Simulation summary

FrMnSb in P4/nmm; r2SCAN; largest atomic spin magnetic moment: 4.418 μB
SrRh$_{2}$O$_{6}$(11-20) slab in #162, 10.4 Å thick film; HSE06 (remark: doubtful: it includes the strain energy of another functional's geometry); γ$_{surf}$: 0.81 J/m²
β-Si3N4 in P63/m, Nb substituting for Si, 8.33% Nb; r2SCANh (remark: doubtful: differences from other cells or methods may come from unequal k-meshes, smearings or other settings); largest atomic spin magnetic moment: 0.469 μB
Nb$_{2}$Ni$_{2}$GeSi in #99, neutral $\mathrm{He_{i}}$, 24-atom supercell; r2SCAN; density of states within about 0.4 eV of the Fermi energy: 0.611 states/eV per atom
La5YAs6 in C2/m; PBEsol; density of states within about 0.4 eV of the Fermi energy: 0.177 states/eV per atom
AuCu$_{5}$Zn$_{2}$ in #55; HSE06; density of states within about 0.4 eV of the Fermi energy: 0.215 states/eV per atom
HfSn2S2Se4 in C2/m, sheet, 2 layers; HSE06+D3; computed minimum vertical band gap: 1.592 eV
MnFe4Al3 in P4/mmm, Cd substituting for Al (8-fold site), 1 in 12; PBEsol; a: 2.750 Å; c: 12.36 Å; mean dopant–neighbour distance over the 8 closest atoms: 2.653 Å; volumetric strain based on volume per atom: 4.348 %
Mg$_{4}$Rh$_{5}$Zn in #123; r2SCAN; density of states within about 0.4 eV of the Fermi energy: 0.659 states/eV per atom
Al2SiSe in I-42d; PBEsol; electron band mass: 0.35 m0
Y$_{3}$PdAuAgIn$_{3}$ in #143, neutral $\mathrm{Y_{In}}$, supercell size: 27 atoms, reference: pure elements; r2SCAN+D3(BJ)-ATM+SOC (remark: doubtful: it includes the strain energy of another functional's geometry); defect formation enthalpy ΔH$_{f}$: 0.87 eV
Cr$_{2}$Pd$_{3}$Pt$_{3}$ in #69; LDA (remark: doubtful: a label or description may not fit the structure that was computed); magnetocrystalline anisotropy per atom (positive favours an easy axis over an easy plane): 0.512 meV per atom; volumetric magnetocrystalline anisotropy K$_{mc}$ (positive for easy axis, negative for easy plane): 5.923 MJ/m³; atomic orbital magnetic moment (most magnetic element): 0.069 μB
orthorhombic KNbO$_{3}$, $\mathrm{Sn_{Nb}}$, 1-in-8 replacement; MACE-MPA-0 (machine-learned potential); ΔE$_{sub}$: 4.87 eV
RbGdTe$_{4}$ in #125, $\mathrm{Sr_{Gd}}$, 1-in-4 replacement; HSE06; computed widest gap in the density of states around E$_{F}$: 0.288 eV; computed ε(lowest unoccupied) − ε(highest occupied): 0.000 eV
Cu$_{4}$Ge$_{2}$S$_{2}$Te$_{3}$Se in #1; r2SCAN; density of states within about 0.4 eV of the Fermi energy: 0.300 states/eV per atom; alloy formation enthalpy from the Imm2 parent compounds Cu$_{2}$GeSSe$_{2}$ and Cu$_{2}$GeSTe$_{2}$: 7.978 meV per atom
Rh in Fm-3m, Pb substituting for Rh, 1 in 27; vdW-DF3-opt2 (remark: doubtful: it includes the strain energy of another functional's geometry); ΔE$_{sub}$: 1.02 eV